DFT results

hybrid DFT (HSE06) predicts that Sr4PSbICl [P-1, triclinic] (P2/m order) has a theoretical band-gap energy of 1.74 eV.
DFT-PBEsol gives ilmenite cadmium metastannate [R-3, rhombohedral] (-1.2% uniaxial strain along [1-100]) a theoretical minimum direct band gap of 1.187 eV. When unstrained CdSnO3 (ilmenite, R-3) is measured, the band gap is 3.07 eV.
LDA+SOC predicts that Pd5VSi [P4/mmm, tetragonal] has a density of states within about 0.2 eV of the Fermi energy of 0.785 states/eV per atom, a largest on-site spin moment of 1.290 μB and a largest orbital moment magnitude on any atom of 0.023 μB.
hybrid DFT (HSE06) predicts that Cr2Se2ClI [Pmm2, orthorhombic] has a magnetic moment per atom of 1.00 μB/atom.
DFT (r2SCAN) gives CoRhMnGe [F-43m, cubic] (+2% uniaxial strain along [111], other dimensions held) a longitudinal stress in uniaxial tension (+) or compression (−) of 6.125 GPa.
SG4 gives Al4SrBaO8 [P-31m, trigonal] an electron effective mass of 0.39 m0.
rVV10 predicts that C10H2I2O2S2 [P2_1/c, monoclinic] (at 1.5 GPa) (remark: without LO-TO splitting) has a maximum zone-center phonon frequency (no LO-TO splitting) of 3127 cm-1.
rVV10 gives C26H10N4 [P-1, triclinic] (at 8 GPa) (remark: doubtful: the cell isn't fully relaxed; without LO-TO splitting) a maximum zone-center phonon frequency (no LO-TO splitting) of 3202 cm-1.